We ran r2SCAN+U on orthorhombic LiCuVO4 (element: Li) and found that its average Li binding energy is 4.37 eV atom⁻¹, its average voltage for complete lithium deintercalation is 4.37 V, its Li-induced volumetric strain with respect to the empty framework is 8.8 %, its ΔE vs. competing phases (all Li extracted) is 76 meV atom⁻¹ and its average voltage for full Li extraction is 4.37 V.
We ran a study of an altermagnet's splitting in HSE06 (with r2SCAN's k-mesh correction) on F4 Mn2 O1 Sn1 (space group Imm2, No. 44) (remark: from a coarse k-mesh) and found that its mean altermagnetic spin-splitting energy calculated with the HSE06 hybrid functional is 0.010 eV.
We ran r²SCAN on Au5 Rb1 (space group P6/mmm, No. 191) and found that its net magnetization is 0.00 Bohr magnetons per atom.
We ran r²SCAN on Cu2ZnTcO6 (space group P-1) and found that its max. atomic moment is 0.59 μ_B and its energy by which FM order is favored over the best competing order is -1 meV per magnetic atom.
We ran r²SCAN on Cu1 K3 O2 (space group P42/mnm, No. 136) (no spin) and found that its formation enthalpy is -1.18 eV atom⁻¹.
When I1 Lu1 O1 (space group P4/nmm, No. 129) is calculated with HSE, the calculated direct band gap is 4.72 eV, the volumetric mass density is 7.06 g/cm3 and the decomposition energy ΔE_d (compound minus competing phases) is 8 meV atom⁻¹.
We ran r²SCAN on B2 Li2 Zn1 (space group R-3m, No. 166) and found that its volumetric mass density is 2.81 g/cm3, its cohesive energy is 3.52 eV atom⁻¹ and its Fermi-level density of states is 0.22 per eV per atom.
We ran r2SCAN+rVV10 on Na2RuIrO6 (space group P-1) and found that its mean atomic volume is 12.2 Å³ per atom.
When baddeleyite-type LuOF is calculated with r2SCAN+rVV10, the calculated bandgap energy is 5.12 eV.
We ran r²SCAN on Fe5 Li3 S8 (space group Pm, No. 6) (remark: the magnetic order is undecided) and found that its max. atomic moment is 3.53 μ_B, its μ_0M is 0.00 T, its abs((N_↑ − N_↓)/(N_↑ + N_↓)) at E_F is 0.0 % and its energy by which FM order is favored over the best competing order is -230 meV per magnetic atom.
We ran r²SCAN on Ga2 H7 Na1 (space group R-3c, No. 167) and found that its formation enthalpy is -0.04 eV atom⁻¹.
When F1 O1 Ti1 (space group P21/c, No. 14) is calculated with r2SCAN+U, the calculated direct band gap is 1.35 eV.
We ran r2SCAN+U on B7 Be1 Mn8 O32 Pb8 (space group P1, No. 1) and found that its K_0 is 67 GPa.
We ran HSE on Li2ZrCl6 (space group R-3) and found that its calculated bandgap energy is 4.83 eV.
When Bi4 Br2 Os1 (space group C2/m, No. 12) is calculated with r2SCAN+rVV10, the volumetric mass density is 8.84 g/cm3, the decomposition energy ΔE_d (compound minus competing phases) is 86 meV atom⁻¹ and the cohesive energy is 3.33 eV atom⁻¹.
When As3 Co2 Sb1 (space group P-1, No. 2) is calculated with GGA-PBE, the net magnetization is 0.00 Bohr magnetons per atom.
When WAlB MAB phase is calculated with r²SCAN, the K_0 is 245 GPa.
When Cr2 O6 U1 (space group P-31m, No. 162) is calculated with r2SCAN+U, the volumetric mass density is 7.25 g/cm3 and the decomposition energy ΔE_d (compound minus competing phases) is -21 meV atom⁻¹. When Cr2 O6 U1 (phase not stated) is measured, the density is 7.31 g/cm³ (calculated from X-ray cell, powder X-ray diffraction).
We ran r²SCAN on Cu1 Ni2 Ti1 (space group Pmmn, No. 59) and found that its net magnetization is 0.00 Bohr magnetons per atom.
When As2 Ga1 In1 Sr1 (space group P-3m1, No. 164) is calculated with r2SCAN+rVV10, the net magnetization is 0.00 Bohr magnetons per atom.
When AgOsO3 (space group Pnma) is calculated with r²SCAN, the formation enthalpy is -0.75 eV atom⁻¹.
When Ca1 K1 Sb1 (space group F-43m, No. 216) is calculated with r²SCAN, the formation enthalpy is -0.85 eV atom⁻¹.
We ran r²SCAN on Fe2 N1 Ni1 (space group C2221, No. 20) and found that its net magnetization is 0.00 Bohr magnetons per atom.
When Sc2CrNbN4 (space group P63/mmc) is calculated with r²SCAN, the formation enthalpy is -1.71 eV atom⁻¹.